First-principles data

PET-MAD-S 1.6 (machine-learned potential) predicts that full-Heusler LiPd2Ge has a formation energy of -0.59 eV/atom.

DFT (PBEsol) gives NaTaN2 (space group R-3m) a formation energy of -1.02 eV/atom.

r2SCAN meta-GGA predicts that monoclinic PbMg5S2Se4 (space group Cm) has a formation energy of -1.32 eV/atom.

r2SCAN meta-GGA predicts that orthorhombic ordered HfNi4As1.5P0.5 (space group Amm2) has a formation energy of -0.59 eV/atom.

DFT (PBEsol) predicts that orthorhombic intermetallic MnFeCo2 (space group Imm2) has a formation energy of 0.05 eV/atom.

DFT (PBE) predicts that orthorhombic intermetallic Co4NiPt2Cu5 (space group Pmm2) has a formation energy of 0.05 eV/atom.

PET-OMat-S (machine-learned potential) gives monoclinic Ga4Al2As5N (space group Pm) a formation energy of -0.35 eV/atom.

DFT (PBEsol) predicts that monoclinic ScInGa2Al4O12 (space group Pm) has a formation energy of -2.62 eV/atom.

DFT (PBE) predicts that orthorhombic BaSrHfPbO6 (space group Pmmm) (remark: doubtful: it includes the strain energy of another functional's geometry) has a formation energy of -2.48 eV/atom.

MACE-MPA-0 (machine-learned potential) gives trigonal magnesium cadmium zinc oxide (MgCd2Zn3O6) (space group P3m1) a formation energy of -1.59 eV/atom.

PBE+D3(BJ) predicts that a sheet of Mo4SSeTe6 (space group Pm) (1 layer) has a formation energy of -0.28 eV/atom.

MACE-MPA-0 (machine-learned potential) gives Na2SeO4 (space group Fddd) a formation energy of -1.51 eV/atom. As measured, it has a formation enthalpy of -258 kcal/mol (298 K).

DFT (PBE) gives monoclinic ordered Hf0.5Ti0.5GeSi (space group C2) (remark: doubtful: it includes the strain energy of another functional's geometry) a formation energy of -0.44 eV/atom.

DFT (PBE) gives RuRhAl2 (space group P4/mmm) a formation energy of -0.88 eV/atom.

DFT (PBEsol) gives Pb3S2Se (space group I4/mmm) a formation energy of -0.54 eV/atom.

DFT (PBEsol) gives monoclinic ZrSiO4 (zirconium silicate) (space group P2) a formation energy of -3.02 eV/atom. Experimentally, ZrSiO4 (phase not stated) has a formation enthalpy of -2033.4 kJ/mol (298 K).